Benchmark for CeOs4P12 (Im-3)

Lattice thermal conductivity at 300 K. Calculations give 19 W/(m K) with DFT-r2SCAN. Experiment gives 10.5 W/(m K) (thermal conductivity, filled skutterudite, LaFe4P12 type, 5e+19 carriers per cm³, 298 K, p-type, as-grown).